First-principles data

Compound & Symmetry & System & measured & Method & Remark & Result \\
\hline
Sn₈PdFe₇Cu₁₆Se₃₂ & I4̄2m, no. 121 & - & - & r²SCAN & - & heat of formation -0.3 eV atom⁻¹ \\
Ti2GeSi3 & Pmmn & - & - & r2SCAN, from the Fermi surface & - & ⟨ωp⟩ 2.92 eV \\
Nb₆Li₅O₁₈(11̄0) slab & P1, no. 1 & - & - & r²SCAN & - & surface energy σ 1.0 J m-2 \\
Bi₂CdCa₂ & Cmc2₁, no. 36 & - & - & r2SCAN+rVV10 & - & cell volume per atom 31 Å³ per atom \\
Nb₂TaTe₆ & C2/m, no. 12 & - & - & r2SCAN+rVV10 & - & cell volume per atom 27 Å³ per atom \\
wurtzite-stannite CdCu₂GeS₄ & - & neutral vacant sulfur site & - & r2SCANh & - & change in total cell magnetization due to one vacancy 0.00 Bohr magnetons \\
InDy₃Se₂(011̄2) slab & P3̄m1, no. 164 & - & - & r2SCAN+rVV10 & - & surface energy σ 0.8 J m-2 \\
ZnMgB₂O₅ & P1̄, no. 2 & - & - & r2SCAN+U, scaled to measurement & - & Mn²⁺ emission energy (r2SCAN+U) 1.79 eV \\
ZnTl₂Cl₈ & C2/m, no. 12 & - & - & the study of doping limits (r2SCAN+rVV10, against HSE06's band edges) & - & n-type doping limit below the CBM 0.42 eV; p-type doping limit above the VBM 1.00 eV \\
GaYTeO₆ & P3̄1c, no. 163 & start: r²SCAN & - & GW (G₀W₀@r2SCAN) & - & theoretical bandgap energy 6.1 eV \\
Ca₃SiBr₂ & Immm, no. 71 & - & - & r2SCAN+rVV10 & - & mass per unit volume 3.00 g/cm^3; energy relative to competing phases 19 meV/atom; cohesive energy Ec 3.82 eV atom⁻¹ \\
ZnPSeS2 & C2/m & - & - & r²SCAN & - & G 13 GPa; Young's modulus 34 GPa \\
GeSb₄Te₆S & P3̄m1, no. 164 & - & - & HSE06+D3 & - & cell volume per atom 28 Å³ per atom \\
BaLa4Ti4O15 & P3c1 & - & - & r²SCAN & - & cell volume per atom 13 Å³ per atom \\
Sn₅Rh₃Y₂ & Cmc2₁, no. 36 & - & - & GGA-PBEsol & - & net spin moment 0.0 μB/atom \\
WVTa & Imma, no. 74 & - & - & r²SCAN & - & mass per unit volume 14.31 g/cm^3; energy relative to competing phases 12 meV/atom; cohesive energy Ec 7.01 eV atom⁻¹; electronic density of states at the Fermi level N(EF) 0.44 per eV per atom \\
CaCd2As2 & P-3m1 & - & - & r²SCAN & - & compression modulus 56 GPa \\
AgCdAlTe3 & Cm & - & - & r²SCAN & - & net spin moment 0.0 μB/atom \\
Ba₂Ge₂Se₅(110) slab & Pnma, no. 62 & - & - & r2SCAN+rVV10 & - & surface energy σ 0.5 J m-2 \\
CuVO(SeO3)2 & P21/c & - & - & r2SCAN+U+rVV10 & - & heat of formation -1.3 eV atom⁻¹ \\
Fe₂Y₃Ge₇ & Cmmm, no. 65 & - & - & r2SCAN, harmonic & - & r2SCAN-calculated lowest optical vibrational frequency at Γ (minus sign for imaginary modes) 47 cm⁻¹; highest Γ-point phonon frequency without LO-TO splitting (r2SCAN) 323 cm⁻¹; lowest phonon frequency at cell-doubling wave vectors from r2SCAN (negative values denote imaginary modes) -54 cm⁻¹; r2SCAN imaginary soft-mode frequency (most negative value, 0 if none) -54 cm⁻¹; highest frequency in the r²SCAN phonon dispersion 326 cm⁻¹ \\
low-temperature Al₁₁Mn₄(001) slab & - & - & - & r²SCAN & - & vacuum work function 4.3 eV \\
half-Heusler SnRhTa & - & - & - & DD-r2SCANH with spin-orbit coupling & - & theoretical bandgap energy 1.4 eV \\
PdBi₇Sb₂₄S₄₈ & P1, no. 1 & - & - & r2SCAN+rVV10 & with spin-orbit coupling & energy relative to competing phases 41 meV/atom \\
AlGaTeO₆ & P4₂nm, no. 102 & - & - & r2SCAN+rVV10, without spin-orbit coupling, averaged at 300 K, over all directions & - & average hole effective mass 1.44 mₑ \\
In₂Mg₃Se₆ & R3, no. 146 & - & - & the study of doping limits (r2SCAN+rVV10, against HSE06's band edges) & - & n-type doping limit below the CBM 0.08 eV; p-type doping limit above the VBM 0.97 eV \\
BeGeAs2 & I-42d & - & - & r²SCAN & - & cell volume per atom 20 Å³ per atom \\
In₂Mn₅Si & I4/mmm, no. 139 & - & - & r²SCAN & - & cell volume per atom 16 Å³ per atom \\
WN₁₈(213̄0) slab & P3̄, no. 147 & - & - & r2SCAN+rVV10 & perhaps lowered by a distortion & surface energy σ 0.1 J m-2 \\
YFe2Ge2 & I4/mmm & - & - & r²SCAN & - & energy cost of the most favourable interchange of two atoms of different species 2.30 eV \\
WMgSr₂O₆ & I4/m, no. 87 & - & - & r2SCAN+rVV10 & - & mass per unit volume 6.50 g/cm^3; energy relative to competing phases -58 meV/atom; cohesive energy Ec 6.20 eV atom⁻¹ \\
4H-SiC & P6₃mc, no. 186 & - & density 3.22 g/cm³ (4H, 298 K, from lattice parameters); SiC (3C, F-43m): smallest direct gap 6.0 eV (298 K) & HSEsol & - & theoretical minimum vertical gap between the valence and conduction bands 4.33 eV; mass per unit volume 3.27 g/cm^3; energy relative to competing phases -312 meV/atom \\